DFT results

At the DFT-HSE06 level, the intermetallic TiRh<sub>8</sub> (110) surface in I4/mmm (film thickness 11.4 Å) shows a work function φ of 4.74 eV.